{"compound": "Sc4Ta2N7", "space_group": "I4/mmm", "method": "r²SCAN+rVV10", "mass per unit volume [g cm⁻³]": 7.17, "formation energy ΔE_cp relative to the most competing phases [meV/atom]": 116, "cohesive energy per atom [eV per atom]": 6.97, "electronic DOS g(E_F) [per eV per atom]": 0.11}
{"compound": "Zr3Si2S", "space_group": "Pmmn", "method": "r2SCAN meta-GGA", "mass per unit volume [g cm⁻³]": 5.65, "formation energy ΔE_cp relative to the most competing phases [meV/atom]": 41, "cohesive energy per atom [eV per atom]": 6.13, "electronic DOS g(E_F) [per eV per atom]": 0.31}